[r2SCAN on r2SCAN+rVV10 geometries] bare a-HfO2 surface, surface Hf atom (bonded to 5 O, and to Cl of the adsorbate; 1.7 Å below the adsorbate-free surface's top heavy atom) beside reacted SiMe3Cl (split into C3H9Si (on O) and Cl (on Hf)), coverage 0.84 per nm² (remark: one small patch, and a learned potential made the glass; other products may be lower): ground-state Bader charge of Hf = 2.61 e, Bader charge of Hf with the core hole (hole charge included) = 2.71 e
[transition-state theory on RPBE//r2SCAN+rVV10] hydroxylated α-cristobalite SiO2(101) (single silanols, 4.9 OH/nm²), reaction O-Si(SiCl3)Cl2* + H2O → O-SiCl2(OH)* + SiHCl3 (co-reactant's ligand exchange; following O-H* + Si2Cl6 → O-Si(SiCl3)Cl2* + HCl; the grafted Si is bonded to one O of the surface; SiCl3 = trichlorosilyl), 1.63 nm² cell (remark: r2SCAN+rVV10 missed its lab check on barriers; a higher saddle may lie on the way; other bonds change too): base-10 logarithm of the forward reaction rate (s⁻¹ per vacant site) for the gaseous reactant at 1 Torr and 100 °C = -19.3, base-10 logarithm of the forward reaction rate (s⁻¹ per vacant site) for the gaseous reactant at 1 Torr and 200 °C = -14.9, base-10 logarithm of the forward reaction rate (s⁻¹ per vacant site) for the gaseous reactant at 1 Torr and 300 °C = -12.0, base-10 logarithm of the forward reaction rate (s⁻¹ per vacant site) for the gaseous reactant at 1 Torr and 400 °C = -9.9, log10 surface reaction rate constant (s⁻¹, from the adsorbed state, 100 °C) = -13.3, log10 surface reaction rate constant (s⁻¹, from the adsorbed state, 200 °C) = -7.9
[HISS] interstitial Si near the interface of SiO2 on Si(001) (model 3), 0.2 Å into the amorphous SiO2 from interface 1, bonded to 2 O + 2 Si at charge +2, bonded to 1 O + 2 Si at charge 0 (remark: one site in one model; the defect moves or rebonds away from this site; its depth differs with its charge; the same calculation in HSE06 missed its lab check): trap energy E_T − E_V for the +1/0 transition, referenced to the Si valence band = 0.41 eV
[RPBE//r2SCAN+rVV10] Ge(110) with a full H monolayer, one per outermost Ge, plus 17.7 adsorbed O per nm², removal of one surface atom as GeO(g), 1.36 nm² cell (remark: not checked against measurements; a rebuilt layer, which a real surface needn't reach; an upper bound): ΔE_rem (minimum over sites found, any ligands supplied by the surface) = 2.04 eV